At the DFT-PBEsol level, NbWCoCu (Pmm2, #25) (in the unit cell of NbWIrCu) shows a density of states within about 0.2 eV of the Fermi level of 0.821 states/eV per atom and a mean Fermi velocity of 3.146 10⁵ m/s.
At the SCAN level, W3Pd2 (I4/mmm, #139) (in the unit cell of Nb3Pd2) shows a density of states within about 0.2 eV of the Fermi level of 0.728 states/eV per atom.
At the PBEsol+SOC level, Mn2Fe5Pd3 (P2/m, #10) (remark: doubtful) shows a density of states within about 0.2 eV of the Fermi level of 0.952 states/eV per atom, a largest spin moment on one atom of 2.801 μB and a largest orbital moment on one atom, in size of 0.055 μB.
According to DFT-HSE06, A15 V3Sn (Pm-3n) (-1.5% biaxial strain in the (111) plane, other dimensions held) has a density of states within about 0.2 eV of the Fermi level of 0.811 states/eV per atom, an energy relative to the unstrained cell of 7.826 meV/atom and a mean in-plane stress, positive in tension of -5.916 GPa.
At the DFT (LDA) level, Zr3Se2Te4 (P-3m1, #164) (under biaxial strain of -1.5% in the (0001) plane) shows a density of states within about 0.2 eV of the Fermi level of 0.305 states/eV per atom, an energy relative to the unstrained cell of 3.845 meV/atom and a mean in-plane stress, positive in tension of -1.652 GPa.
According to HISS, Pt4Ni (I4/mmm, #139) has a density of states within about 0.2 eV of the Fermi level of 0.464 states/eV per atom and a largest spin moment on one atom of 1.374 μB.
At the DFT-PBEsol level, Ba2YZrO6 (C2/m) (+2.25% biaxial strain in the (010) plane, other dimensions held) shows a density of states within about 0.2 eV of the Fermi level of 1.035 states/eV per atom, an energy relative to the unstrained cell of 12.91 meV/atom and a mean in-plane stress, positive in tension of 5.980 GPa.
At the rev-vdW-DF2 level, ScSe (P63/mmc) shows a density of states within about 0.2 eV of the Fermi level of 0.706 states/eV per atom and a mean Fermi velocity of 3.198 10⁵ m/s.
At the DFT (LDA) level, C15 NbCo2 (Fd-3m, #227) (-1.2% strain applied along the [111] axis) shows a density of states within about 0.2 eV of the Fermi level of 1.577 states/eV per atom.
At the r²SCAN+rVV10 level, 1T-NbS2 shows a density of states within about 0.2 eV of the Fermi level of 0.593 states/eV per atom and a mean Fermi velocity of 4.575 10⁵ m/s.
At the vdW-DF3-opt2 level, ZrTiSe4 (P2/m, #10) (-3% strain applied along the [010] axis) shows a density of states within about 0.2 eV of the Fermi level of 0.230 states/eV per atom, an energy relative to the unstrained cell of 7.024 meV/atom and a uniaxial stress, positive in tension of -3.151 GPa.
At the vdW-DF-cx level, SrRh2SiGe (I4mm, #107) shows a density of states within about 0.2 eV of the Fermi level of 0.309 states/eV per atom.
According to DFT-PBEsol, VS2 (P42/mnm) has a density of states within about 0.2 eV of the Fermi level of 0.813 states/eV per atom.
According to vdW-DF-cx, Ti5Al2C3 (R-3m, #166) (+2% strain applied along the [11-20] axis) has a density of states within about 0.2 eV of the Fermi level of 0.347 states/eV per atom.
At the optB88-vdW level, La2Ni4CuSi3 (P-4m2) (-0.5% biaxial strain in the (110) plane) shows a density of states within about 0.2 eV of the Fermi level of 0.694 states/eV per atom.
At the DFT-PBEsol level, Ga4Fe4N (I4/mmm, #139) shows a density of states within about 0.2 eV of the Fermi level of 0.972 states/eV per atom, a spin polarisation near the Fermi level of -48.91 % and a largest spin moment on one atom of 1.430 μB.
At the r²SCAN+rVV10 level, Mg2ZnTe3 (Immm, #71) shows a density of states within about 0.2 eV of the Fermi level of 0.117 states/eV per atom.
According to PBEsol+SOC, AuPd3 (Cmmm) (at 6 GPa) has a density of states within about 0.2 eV of the Fermi level of 1.506 states/eV per atom and a mean Fermi velocity of 2.682 10⁵ m/s.
At the DFT-PBEsol level, SmAg2Ge2 (I4/mmm, #139) (under biaxial strain of -1% in the (001) plane) shows a density of states within about 0.2 eV of the Fermi level of 2.348 states/eV per atom, a spin polarisation near the Fermi level of 88.30 %, a largest spin moment on one atom of 5.409 μB, an energy relative to the unstrained cell of 1.697 meV/atom and a mean in-plane stress, positive in tension of -1.148 GPa.
At the DFT-PBEsol level, Au5Ga3 (P4/mmm, #123) (in the unit cell of Au5Al3) shows a density of states within about 0.2 eV of the Fermi level of 0.286 states/eV per atom.
According to DFT-r2SCAN, CePtPO (P4/nmm, #129) (at a pressure of 4 GPa) (remark: doubtful: the average over energy may be far from the value at the Fermi level itself, and can even change the other way) has a density of states within about 0.2 eV of the Fermi level of 1.172 states/eV per atom.
According to revTPSS, V6PdPt (Pm-3) (on the lattice of Ta6PdPt) has a density of states within about 0.2 eV of the Fermi level of 1.780 states/eV per atom.
At the SOGGA level, BaZnGa2Al (I-4m2) shows a density of states within about 0.2 eV of the Fermi level of 0.324 states/eV per atom.
At the DFT (LDA) level, Sc5RuAu4 (P4/mmm, #123) shows a density of states within about 0.2 eV of the Fermi level of 0.715 states/eV per atom.